Relaxed structures from a DFT study of O on As's site at the B core of the 30° Shockley partial in BAs (F-43m)

They can include metastable forms and reference structures, such as a clean host or a free molecule. Learned potentials proposed many of the starting structures, and made any amorphous part.

The defect in the dipole's cell (As287B288O, charge -1), relaxed in r2SCAN:
576
Lattice="18.0959 -16.6167 0.8433 17.1672 16.6167 -0.6945 0 0 13.5337" pbc="T T T"
As 10.551 7.953 -0.276
B 12.526 8.641 -0.178
B 24.261 8.637 -0.196
As 12.539 10.729 -0.17
B 14.582 3.105 -0.056
As 14.529 5.178 -0.116
As 20.406 5.174 -0.083
B 16.486 5.865 -0.091
B 22.345 5.871 -0.121
As 16.465 7.937 -0.108
As 22.321 7.934 -0.137
B 18.421 8.623 -0.099
As 18.422 10.695 -0.08
B 14.518 11.399 -0.096
B 20.375 11.382 -0.094
As 18.521 2.411 -0.012
B 20.458 3.105 -0.033
As 14.555 13.473 -0.031
As 20.396 13.453 -0.041
B 16.53 14.162 -0.001
As 16.675 -0.352 0.093
B 12.801 0.334 0.08
B 18.609 0.339 0.076
B 22.682 -2.409 0.229
As 10.905 -0.385 0.156
B 10.94 -2.469 0.262
B 9.051 -5.299 0.411
B 26.704 -5.096 0.442
As 9.052 -3.279 0.403
As 26.73 -2.964 0.364
O 29.095 -0.802 0.361
As 7.09 -5.936 0.507
B 28.84 -2.177 0.52
B 5.17 -2.473 0.611
As 5.215 -0.372 0.744
B 3.328 0.35 0.829
As 34.718 -0.362 0.983
B 32.778 0.332 1.015
As 3.534 2.433 1.01
B 5.543 3.112 1.083
As 5.59 5.192 1.157
B 29.115 3.227 1.342
As 29.141 5.253 1.345
B 7.577 5.86 1.316
B 9.565 8.678 1.377
As 9.647 2.366 1.499
As 11.564 5.172 1.491
B 25.261 5.908 1.467
As 13.514 7.949 1.529
As 25.243 7.957 1.466
As 27.238 2.496 1.571
B 11.608 3.093 1.564
B 23.383 3.119 1.605
As 17.475 5.173 1.611
As 23.333 5.187 1.557
B 13.529 5.869 1.553
B 19.422 5.862 1.605
As 19.398 7.93 1.589
B 15.481 8.631 1.577
B 21.345 8.619 1.564
As 15.488 10.708 1.596
As 21.341 10.682 1.578
B 17.453 11.393 1.619
B 21.567 0.344 1.738
As 15.582 2.412 1.663
As 21.456 2.416 1.658
B 17.528 3.102 1.664
As 17.486 13.467 1.678
B 19.446 14.16 1.675
As 8.089 -0.561 1.752
As 13.753 -0.361 1.806
As 19.626 -0.35 1.766
As 25.673 -0.282 1.819
B 9.902 0.314 1.813
B 15.686 0.341 1.773
As 15.757 -14.192 1.872
B 17.722 -13.482 1.855
As 17.783 -11.409 1.916
B 19.749 -10.715 1.928
As 15.855 -5.875 1.939
B 17.802 -5.183 1.925
As 17.763 -3.112 1.876
B 13.842 -2.431 1.89
B 19.71 -2.421 1.872
B 13.911 -10.69 1.972
As 13.922 -8.632 1.987
As 19.777 -8.638 1.952
B 15.866 -7.941 1.953
B 21.745 -7.947 1.991
As 21.75 -5.865 1.972
B 11.947 -5.209 1.999
B 23.718 -5.162 2.028
As 11.916 -3.142 1.955
As 23.712 -3.077 1.96
B 25.684 -2.352 2.009
As 25.695 -8.653 2.133
B 10.025 -7.978 2.093
As 10.017 -5.929 2.095
B 8.067 -2.567 2.084
As 27.674 -5.828 2.184
B 6.117 -5.253 2.22
B 29.637 -5.118 2.324
As 6.126 -3.201 2.253
As 29.67 -2.996 2.369
B 6.338 0.318 2.412
B 31.657 -2.394 2.493
As 2.36 -0.363 2.501
B 0.435 0.346 2.543
B 27.572 0.612 2.508
As 31.606 -0.292 2.615
B 29.492 0.504 2.821
As 6.548 2.387 2.768
As 30.009 2.51 3.01
B 8.574 3.031 3.092
As 8.576 5.142 3.054
B 10.553 5.859 3.144
B 28.169 5.934 3.064
As 10.551 7.962 3.104
B 26.224 3.289 3.189
As 26.213 5.292 3.162
As 22.325 7.934 3.244
B 24.268 8.628 3.184
B 12.52 8.662 3.192
As 12.527 10.762 3.196
As 12.622 2.402 3.305
As 24.354 2.453 3.302
B 14.577 3.102 3.328
B 20.464 3.104 3.344
As 14.527 5.176 3.265
As 20.411 5.173 3.296
B 16.485 5.864 3.291
B 22.351 5.871 3.257
As 16.465 7.937 3.272
B 18.421 8.624 3.282
As 18.425 10.697 3.299
B 14.506 11.424 3.276
B 20.381 11.384 3.286
As 14.538 13.509 3.335
As 20.41 13.458 3.335
As 22.542 -0.335 3.449
B 18.63 0.341 3.448
B 24.456 0.364 3.386
As 18.527 2.411 3.366
B 16.514 14.175 3.377
As 18.682 -14.181 3.529
As 16.693 -0.351 3.469
B 12.744 0.333 3.483
B 14.81 -13.469 3.599
B 20.663 -13.48 3.552
As 14.864 -11.396 3.644
As 20.724 -11.406 3.619
B 16.817 -10.708 3.619
As 16.839 -8.636 3.64
B 18.795 -7.945 3.64
As 18.79 -5.872 3.626
B 14.873 -5.187 3.631
B 20.748 -5.181 3.643
As 14.833 -3.12 3.584
As 20.714 -3.108 3.586
B 10.927 -2.457 3.648
B 16.77 -2.422 3.555
B 22.668 -2.405 3.603
As 10.811 -0.392 3.559
B 22.703 -10.723 3.679
As 22.732 -8.638 3.699
B 12.945 -7.946 3.693
As 12.934 -5.886 3.68
As 11.004 -8.643 3.764
B 24.707 -7.948 3.792
As 24.719 -5.849 3.756
B 9.028 -5.236 3.8
B 26.694 -5.128 3.844
As 9.014 -3.169 3.795
As 26.714 -3.023 3.793
As 7.089 -5.932 3.889
B 5.2 -2.478 3.989
B 28.729 -2.354 4.124
As 5.33 -0.391 4.099
B 3.399 0.341 4.177
As 34.663 -0.347 4.34
B 27.197 0.624 4.271
B 32.697 0.363 4.367
As 3.548 2.427 4.382
B 5.549 3.105 4.454
As 5.593 5.187 4.534
As 28.937 -0.3 4.584
B 29.11 3.25 4.72
As 29.134 5.274 4.744
B 7.579 5.854 4.698
As 27.194 2.576 4.825
B 9.565 8.664 4.765
As 9.62 2.356 4.888
B 11.596 3.083 4.947
As 11.558 5.167 4.873
As 23.326 5.195 4.949
B 13.526 5.867 4.93
B 25.251 5.926 4.881
As 13.513 7.95 4.901
As 25.239 7.969 4.87
B 21.344 8.617 4.945
As 15.585 2.411 5.041
As 21.445 2.419 5.047
B 17.53 3.102 5.043
B 23.367 3.127 4.992
As 17.476 5.172 4.991
B 19.423 5.861 4.985
As 19.398 7.929 4.969
B 15.481 8.633 4.952
As 15.488 10.712 4.966
As 21.338 10.679 4.961
B 17.455 11.395 4.995
As 17.491 13.471 5.047
B 19.452 14.161 5.047
As 25.497 -0.265 5.081
B 15.697 0.341 5.141
B 21.548 0.347 5.132
B 17.723 -13.479 5.239
As 13.771 -0.36 5.17
As 19.614 -0.349 5.161
B 9.796 0.302 5.25
As 15.752 -14.173 5.257
As 17.783 -11.405 5.298
B 19.749 -10.713 5.312
As 19.776 -8.636 5.336
B 15.867 -7.939 5.338
As 15.855 -5.873 5.325
B 17.801 -5.182 5.309
As 11.92 -3.142 5.332
As 17.761 -3.112 5.26
As 23.689 -3.078 5.343
B 13.846 -2.431 5.268
B 19.707 -2.42 5.255
B 13.913 -10.684 5.359
As 13.922 -8.626 5.374
B 21.743 -7.947 5.375
As 21.744 -5.866 5.356
B 11.949 -5.208 5.378
B 23.71 -5.164 5.412
B 25.652 -2.337 5.386
As 25.694 -8.661 5.516
B 10.023 -7.973 5.47
As 10.018 -5.928 5.461
As 27.676 -5.852 5.58
B 6.113 -5.259 5.607
B 8.042 -2.562 5.551
B 29.657 -5.181 5.741
As 6.114 -3.21 5.651
As 29.691 -3.096 5.814
As 2.383 -0.361 5.845
B 6.227 0.334 5.849
B 31.686 -2.426 5.9
As 8.031 -0.558 5.912
B 0.452 0.35 5.888
As 31.798 -0.336 6.11
As 6.522 2.396 6.161
B 29.875 0.39 6.278
As 30.026 2.476 6.364
As 8.57 5.139 6.44
B 8.563 3.033 6.48
B 10.551 5.85 6.529
B 28.166 5.935 6.459
As 10.553 7.947 6.488
B 26.253 3.164 6.578
As 14.53 5.176 6.645
As 26.231 5.231 6.553
B 22.341 5.875 6.643
As 22.32 7.936 6.629
B 12.53 8.63 6.58
B 24.259 8.641 6.573
As 12.548 10.711 6.589
As 12.632 2.403 6.684
As 24.345 2.45 6.687
B 14.583 3.104 6.707
B 20.453 3.107 6.73
As 20.404 5.175 6.681
B 16.487 5.863 6.671
As 16.466 7.936 6.65
B 18.422 8.623 6.663
As 18.424 10.695 6.679
B 14.524 11.394 6.663
B 20.376 11.382 6.668
As 14.572 13.47 6.724
As 20.399 13.454 6.718
As 22.554 -0.335 6.838
B 12.803 0.333 6.846
B 18.609 0.341 6.834
B 24.492 0.384 6.779
As 18.518 2.412 6.751
B 16.546 14.164 6.761
As 18.694 -14.179 6.904
B 20.672 -13.483 6.927
B 16.764 -2.423 6.939
As 10.906 -0.385 6.923
As 16.675 -0.352 6.855
B 14.816 -13.464 6.983
As 14.866 -11.395 7.032
As 20.727 -11.408 6.999
B 16.821 -10.708 7.004
As 16.84 -8.636 7.024
B 18.795 -7.946 7.025
As 18.788 -5.873 7.01
B 14.868 -5.187 7.017
B 20.744 -5.182 7.028
As 14.827 -3.118 6.968
As 20.707 -3.108 6.971
B 10.941 -2.469 7.029
B 22.659 -2.407 6.991
B 22.706 -10.729 7.06
As 22.731 -8.643 7.081
B 12.941 -7.947 7.08
As 12.928 -5.885 7.066
As 24.711 -5.855 7.14
As 10.995 -8.635 7.155
B 24.705 -7.954 7.174
B 9.052 -5.299 7.181
B 26.684 -5.133 7.225
As 9.052 -3.279 7.171
As 26.69 -3.018 7.178
As 7.089 -5.934 7.275
B 5.172 -2.474 7.373
B 28.711 -2.377 7.512
As 5.214 -0.372 7.501
B 3.326 0.35 7.583
As 34.772 -0.358 7.73
B 32.865 0.35 7.773
As 3.534 2.433 7.774
B 5.542 3.109 7.849
As 28.854 -0.296 7.942
As 5.588 5.188 7.923
B 29.113 3.188 8.108
As 29.136 5.237 8.123
B 7.575 5.852 8.083
B 9.565 8.654 8.145
B 25.248 5.926 8.249
As 25.237 7.969 8.243
As 9.646 2.365 8.266
As 27.178 2.533 8.293
B 11.608 3.09 8.33
As 11.565 5.167 8.257
As 23.322 5.197 8.33
B 13.533 5.859 8.316
As 13.521 7.933 8.288
B 15.487 8.621 8.337
B 21.344 8.62 8.332
As 21.34 10.683 8.345
As 15.582 2.412 8.43
As 21.438 2.421 8.429
B 17.528 3.102 8.431
B 23.359 3.131 8.377
As 17.474 5.173 8.377
B 19.422 5.862 8.372
As 19.397 7.931 8.355
As 15.501 10.694 8.353
B 17.462 11.387 8.381
As 17.505 13.462 8.438
B 19.46 14.159 8.437
As 8.086 -0.561 8.516
As 19.605 -0.349 8.537
As 25.397 -0.297 8.539
B 15.689 0.342 8.54
B 21.532 0.348 8.512
As 15.786 -14.176 8.634
B 17.742 -13.476 8.619
As 17.757 -3.114 8.643
B 19.7 -2.422 8.639
As 13.755 -0.36 8.574
B 9.901 0.314 8.579
As 17.791 -11.404 8.682
B 13.911 -10.697 8.746
B 19.754 -10.715 8.695
As 19.776 -8.639 8.719
B 15.865 -7.944 8.722
As 15.852 -5.877 8.708
As 21.738 -5.873 8.74
B 17.799 -5.185 8.693
As 11.916 -3.141 8.724
As 23.669 -3.095 8.729
B 13.843 -2.431 8.658
As 13.918 -8.635 8.759
B 21.741 -7.952 8.758
B 11.947 -5.207 8.769
B 23.7 -5.176 8.797
B 25.623 -2.365 8.783
As 25.692 -8.665 8.9
B 10.023 -7.974 8.872
As 10.016 -5.926 8.869
B 8.065 -2.566 8.851
B 27.165 0.571 8.948
As 27.678 -5.864 8.957
B 6.116 -5.252 8.989
As 6.125 -3.2 9.02
B 29.669 -5.212 9.109
As 29.712 -3.138 9.163
B 6.333 0.317 9.177
B 31.715 -2.455 9.267
As 2.382 -0.363 9.264
B 0.469 0.345 9.309
As 31.908 -0.369 9.438
B 30.035 0.333 9.532
As 6.546 2.385 9.535
As 30.077 2.435 9.733
As 8.574 5.136 9.822
B 28.173 5.907 9.842
B 8.572 3.027 9.86
As 26.21 5.284 9.932
B 10.553 5.849 9.912
As 10.554 7.945 9.873
B 26.214 3.278 9.95
As 14.527 5.174 10.034
B 22.347 5.873 10.032
As 16.466 7.934 10.04
As 22.322 7.936 10.015
B 12.534 8.619 9.961
B 18.422 8.623 10.05
B 24.265 8.632 9.959
As 12.555 10.692 9.966
B 14.53 11.379 10.043
As 12.622 2.402 10.073
As 18.524 2.412 10.139
As 24.332 2.454 10.069
B 14.578 3.102 10.097
B 20.461 3.105 10.12
As 20.408 5.175 10.068
B 16.485 5.862 10.059
As 18.427 10.695 10.068
B 20.381 11.384 10.055
As 14.59 13.45 10.1
As 20.412 13.457 10.105
B 16.552 14.158 10.142
As 16.692 -0.351 10.242
As 22.486 -0.339 10.239
B 18.629 0.341 10.226
B 24.369 0.365 10.18
As 18.692 -14.181 10.298
B 20.668 -13.48 10.32
B 16.769 -2.423 10.325
As 10.81 -0.391 10.327
B 12.744 0.333 10.251
B 14.842 -13.476 10.359
As 14.874 -11.405 10.413
As 20.725 -11.407 10.387
B 16.824 -10.711 10.387
B 22.703 -10.727 10.446
As 16.839 -8.64 10.408
B 18.794 -7.949 10.408
As 12.932 -5.89 10.449
As 18.785 -5.877 10.394
B 14.871 -5.19 10.4
B 20.74 -5.187 10.413
As 14.832 -3.121 10.353
As 20.698 -3.114 10.356
B 10.926 -2.456 10.416
B 22.643 -2.411 10.377
As 11.006 -8.658 10.537
As 22.729 -8.643 10.466
B 12.944 -7.952 10.464
As 24.711 -5.863 10.521
As 26.699 -3.052 10.545
B 24.703 -7.957 10.558
B 9.025 -5.232 10.57
B 26.686 -5.152 10.601
As 9.012 -3.166 10.563
As 7.087 -5.929 10.661
B 5.201 -2.478 10.759
B 28.738 -2.44 10.826
B 27.236 0.541 10.767
As 5.331 -0.391 10.87
B 3.4 0.34 10.952
As 28.991 -0.386 11.109
As 34.751 -0.364 11.131
B 32.832 0.333 11.169
As 3.547 2.426 11.153
B 5.548 3.104 11.223
As 5.593 5.186 11.302
As 27.221 2.485 11.523
B 29.145 3.131 11.485
As 29.15 5.199 11.505
B 7.578 5.852 11.465
B 9.564 8.657 11.53
As 11.558 5.165 11.644
As 25.242 7.959 11.64
As 9.62 2.356 11.656
B 11.595 3.082 11.716
As 23.329 5.189 11.721
B 13.527 5.862 11.705
B 25.259 5.908 11.655
As 13.515 7.941 11.68
As 19.397 7.93 11.74
B 15.483 8.625 11.727
B 21.342 8.618 11.716
As 15.494 10.7 11.746
As 21.337 10.68 11.732
As 25.544 -0.29 11.785
As 15.584 2.412 11.812
As 21.45 2.417 11.824
B 17.529 3.103 11.815
B 23.376 3.121 11.772
As 17.475 5.173 11.762
B 19.422 5.862 11.756
B 17.458 11.389 11.768
As 17.496 13.463 11.827
B 19.456 14.159 11.822
As 13.77 -0.36 11.939
As 19.617 -0.35 11.947
B 15.695 0.341 11.912
B 21.553 0.345 11.932
As 15.767 -14.193 12.03
B 17.729 -13.482 12.011
As 17.76 -3.114 12.031
B 13.845 -2.431 12.036
B 19.706 -2.422 12.03
B 9.795 0.302 12.018
As 17.785 -11.41 12.069
B 13.912 -10.709 12.125
B 19.75 -10.715 12.081
As 13.919 -8.644 12.142
As 19.776 -8.639 12.104
B 15.863 -7.948 12.106
B 21.742 -7.948 12.143
As 15.852 -5.879 12.093
As 21.744 -5.868 12.123
B 11.948 -5.209 12.144
B 17.799 -5.186 12.079
As 11.919 -3.142 12.099
As 23.685 -3.083 12.101
B 25.645 -2.354 12.137
B 10.024 -7.978 12.235
As 10.017 -5.93 12.226
B 23.709 -5.167 12.176
As 25.693 -8.664 12.283
As 27.678 -5.862 12.339
B 8.04 -2.56 12.32
B 6.111 -5.258 12.378
As 6.112 -3.209 12.422
B 29.671 -5.234 12.48
As 29.739 -3.184 12.494
B 31.731 -2.483 12.628
As 2.392 -0.363 12.635
B 6.226 0.335 12.621
As 8.03 -0.557 12.683
B 0.465 0.342 12.689
As 31.833 -0.398 12.819
As 6.522 2.397 12.931
B 29.79 0 12.964
As 29.979 2.314 13.183
B 8.563 3.035 13.248
As 8.57 5.141 13.208
B 28.178 5.914 13.208
B 26.304 3.088 13.339
As 26.258 5.183 13.309
B 10.55 5.855 13.298
As 12.631 2.403 13.452
As 24.385 2.426 13.454
As 22.634 -0.34 13.621
B 24.629 0.37 13.566
As 18.692 -14.183 13.681
B 20.671 -13.483 13.699
As 14.827 -3.12 13.736
As 20.72 -3.105 13.74
B 16.764 -2.423 13.708
B 14.773 -13.526 13.754
As 14.849 -11.432 13.798
As 20.728 -11.408 13.768
B 16.808 -10.726 13.77
B 22.707 -10.725 13.828
As 16.834 -8.647 13.792
As 22.735 -8.637 13.848
B 12.942 -7.952 13.843
B 18.792 -7.951 13.792
As 12.927 -5.889 13.83
As 18.79 -5.875 13.777
B 14.867 -5.189 13.783
B 20.749 -5.181 13.796
As 10.999 -8.649 13.909
B 24.711 -7.943 13.94
As 24.726 -5.838 13.901
